DFT results

Task: estimate the PBEsol result for Ce3ZrO8 (C2/c) (+2.4% isotropic strain within the (010) plane) (remark: doubtful).
Answer: me* 8.64 m₀

Q: What does r²SCAN give for AlBN2 (Pmma) (at 4.5 GPa)?
A: The me* is 0.47 m₀.

Q: What does PBE give for Ga7P6As (Imm2) (uniaxial strain ∥ [100]: +2%)?
A: The me* is 0.08 m₀.

Q: What does GLLB-SC give for rhombohedral cadmium metastannate?
A: The me* is 0.25 m₀.

Task: estimate the LDA+U result for CdNiCl4 (C2/m) (remark: doubtful).
Answer: me* 2.59 m₀

Task: estimate the r2SCAN+D4 result for Mg2C (Fm-3m) (-3.6% uniaxial strain along [001], other dimensions held).
Answer: me* 0.27 m₀

Q: What does WC give for BaAg2SnS4 (I222) (+0.5% isotropic strain within the (001) plane)?
A: The me* is 0.29 m₀.

Task: estimate the GLLB-SC result for W2Mo2SeTe7 (Pm) (remark: doubtful).
Answer: me* 0.56 m₀

Task: estimate the PBEsol+D3(BJ) result for cubic perovskite lanthanum aluminate ((001) in-plane biaxial strain of +1.6%, no out-of-plane cell relaxation).
Answer: me* 0.51 m₀

Task: estimate the r²SCAN result for Ca4SnPbO8 (P2/m) (-1% isotropic strain within the (100) plane).
Answer: me* 0.45 m₀

Task: estimate the r²SCAN result for trigonal cesium antimony chloride (P321).
Answer: me* 0.92 m₀

Q: What does BLYP+D3 give for Ga3AlN4 (P3m1)?
A: The me* is 0.21 m₀.

Q: What does PBE give for WAs2O7 (P2_1/c)?
A: The me* is 1.09 m₀.

Task: estimate the GLLB-SC result for GaAl2N2P (P2_1) (uniaxial strain ∥ [100]: +3%).
Answer: me* 0.27 m₀

Q: What does PBEsol give for a 2D sheet of SnBiSbTe4 (-1% in-plane biaxial strain)?
A: The me* is 0.10 m₀.

Q: What does PW91 give for Cd3MgSn2O8 (Pm)?
A: The me* is 0.18 m₀.

Task: estimate the revPBE result for perovskite potassium tantalate.
Answer: me* 0.41 m₀
Experiment gives it an electron mass of 0.8 m_e (perovskite, density-of-states, Seebeck coefficient).

Task: estimate the PBE result for BaSrHf2O6 (P4/mmm) (-1% biaxial strain in the (001) plane).
Answer: me* 0.48 m₀

Q: What does r2SCAN+rVV10 give for CuP2SbSe6 (C2)?
A: The me* is 0.60 m₀.

Q: What does RPBE give for scandium aluminate (R3c)?
A: The me* is 3.31 m₀.

Q: What does PBE give for HfSn3O8 (P2/m) ((001) in-plane biaxial strain of +2.4%, no out-of-plane cell relaxation)?
A: The me* is 0.19 m₀.

Task: estimate the PBEsol result for Zn3SeTe2 (I-4m2) (uniaxial strain ∥ [001]: +1.2%).
Answer: me* 0.08 m₀

Q: What does LDA give for half-Heusler HfNiSi (-1.5% isotropic strain within the (001) plane) (remark: doubtful)?
A: The me* is 0.63 m₀.

Task: estimate the PBE result for CsAgMoS4 (F-43m).
Answer: me* 1.51 m₀